{"compound": "Al6CuRu", "space_group": "P-6m2, No. 187", "method": "DFT (LDA)", "density [g/cm³]": 4.588, "mean distance to the nearest neighbour [Å]": 2.468, "lattice constant a [Å]": 4.237, "lattice constant c [Å]": 7.603, "mean distance from the Ru site to its 11 nearest neighbours [Å]": 2.628}
{"compound": "Ge2NbZr", "space_group": "Immm, No. 71", "method": "DFT-PBE", "density [g/cm³]": 7.544, "mean distance to the nearest neighbour [Å]": 2.699, "lattice constant a [Å]": 3.791, "lattice constant b [Å]": 4.942, "lattice constant c [Å]": 7.740, "mean distance from the Nb site to its 10 nearest neighbours [Å]": 2.952}
{"compound": "SSe3Sn2", "space_group": "P-6m2, No. 187", "method": "PBE+D3(BJ)", "density [g/cm³]": 5.959, "mean distance to the nearest neighbour [Å]": 2.770, "lattice constant a [Å]": 3.785, "lattice constant c [Å]": 22.75, "mean distance from the Sn site to its 6 nearest neighbours [Å]": 2.780}
{"compound": "Hg3S3Se2TeZn3", "space_group": "P31m, No. 157", "method": "DFT-PBEsol", "density [g/cm³]": 6.595, "mean distance to the nearest neighbour [Å]": 2.425, "lattice constant a [Å]": 7.130, "lattice constant c [Å]": 6.746, "mean distance from the Zn site to its 4 nearest neighbours [Å]": 2.467}
{"compound": "rock-salt GeSe", "space_group": "Fm-3m", "method": "rVV10", "density [g/cm³]": 5.333, "mean distance to the nearest neighbour [Å]": 2.869, "lattice constant a [Å]": 5.737, "shortest distance from Ge to another atom [Å]": 2.869, "experimental value": "a = 5.73 Å (high-temperature cubic B1); GeSe (orthorhombic, Pnma): density = 5.6 g/cm³ (298 K)"}
{"compound": "Nb2S5", "space_group": "I4/mmm, No. 139", "method": "DFT-PBE", "density [g/cm³]": 2.369, "mean distance to the nearest neighbour [Å]": 2.336, "lattice constant a [Å]": 6.500, "lattice constant c [Å]": 11.48, "shortest distance from Nb to another atom [Å]": 2.292}
{"compound": "skutterudite NiSb3", "system": "ε_biax = -1% in the (110) plane", "method": "DFT-PBE", "density [g/cm³]": 7.184, "mean distance to the nearest neighbour [Å]": 2.575, "shortest distance from Ni to its first shell of neighbours [Å]": 2.570, "longest distance from Ni to its first shell of neighbours [Å]": 2.593, "strain normal to the (110) plane [%]": 0.893}
{"compound": "rubidium cadmium fluoride", "space_group": "Pm-3m, No. 221", "system": "ε_biax = -2.25% in the (110) plane", "method": "DFT-PBE", "density [g/cm³]": 4.747, "mean distance to the nearest neighbour [Å]": 2.403, "shortest distance from Cd to its first shell of neighbours [Å]": 2.201, "longest distance from Cd to its first shell of neighbours [Å]": 2.252, "strain normal to the (110) plane [%]": 2.223, "experimental value": "unstrained RbCdF3 (perovskite (cubic), Pm-3m): density = 4.971 g/cm³ (298 K, X-ray)"}
{"compound": "sodium bismuth sulfide", "space_group": "R-3m, No. 166", "method": "DFT-r2SCAN", "density [g/cm³]": 5.160, "mean distance to the nearest neighbour [Å]": 2.858, "lattice constant a [Å]": 4.041, "lattice constant c [Å]": 20.22, "mean distance from the Na site to its 6 nearest neighbours [Å]": 2.919}
{"compound": "Mg3O4Zn", "space_group": "P4/mmm, No. 123", "method": "DFT (LDA)", "density [g/cm³]": 4.607, "mean distance to the nearest neighbour [Å]": 2.078, "lattice constant a [Å]": 2.955, "lattice constant c [Å]": 8.348, "shortest distance from Zn to another atom [Å]": 2.090}
{"compound": "Fe2B", "space_group": "I4/mcm", "method": "DFT-PBEsol", "density [g/cm³]": 7.866, "mean distance to the nearest neighbour [Å]": 2.115, "lattice constant a [Å]": 4.987, "lattice constant c [Å]": 4.159, "mean distance from the Fe site to its 15 nearest neighbours [Å]": 2.454, "experimental value": "density = 7.43 g/cm³, a = 5.11 Å (body-centered tetragonal)"}
{"compound": "Be2CoHf", "space_group": "Fm-3m, No. 225", "method": "DFT-PBEsol", "density [g/cm³]": 9.354, "mean distance to the nearest neighbour [Å]": 2.451, "lattice constant a [Å]": 5.661, "mean distance from the Hf site to its 8 nearest neighbours [Å]": 2.451}
{"compound": "S4TaW", "space_group": "P2/m, No. 10", "method": "PBE+D3(BJ)", "density [g/cm³]": 7.615, "mean distance to the nearest neighbour [Å]": 2.434, "lattice constant a [Å]": 5.617, "lattice constant b [Å]": 3.252, "lattice constant c [Å]": 11.91, "β of the conventional cell [°]": 98.89}
{"compound": "GeRh3", "space_group": "Pm-3m, No. 221", "method": "DFT-PBE", "remark": "doubtful", "density [g/cm³]": 11.07}
{"compound": "LiNaSe2", "space_group": "P6_3/mmc, No. 194", "method": "DFT-PBEsol", "density [g/cm³]": 3.617, "mean distance to the nearest neighbour [Å]": 2.679, "lattice constant a [Å]": 4.461, "lattice constant c [Å]": 10.01, "mean distance from the Se site to its first shell of neighbours [Å]": 2.495}
{"compound": "BGe2Nb", "space_group": "R3m, No. 160", "method": "DFT-PBEsol", "density [g/cm³]": 6.870, "mean distance to the nearest neighbour [Å]": 2.372, "lattice constant a [Å]": 3.192, "lattice constant c [Å]": 20.46, "mean distance from the Nb site to its 3 nearest neighbours [Å]": 2.276}